Calculated properties

An O atom (bonded to 1 In and 3 Zn; 3.41 Å from the defect) at an O vacancy holding two H (charge +2; as one H on metal and a hydroxyl; the missing O was bonded to 2 In, 1 Ga and 1 Zn; nearest metals In at 2.0 Å, Zn at 2.1 Å, Ga at 2.3 Å, In at 2.8 Å and Zn at 3.2 Å) in InGaZnO4 with an amorphous structure was studied in r2SCAN meta-GGA (remark: not checked against measurements; a learned potential made the glass; without the cell's charged background, about 0.2 eV higher per unit of positive charge; with the core hole its sign may differ), where its O 1s binding energy shift without final-state effects, relative to the O average in the defect-free film equals 0.36 eV and its O 1s binding energy shift without final-state effects, relative to the same atom in the absence of the defect equals 0.25 eV.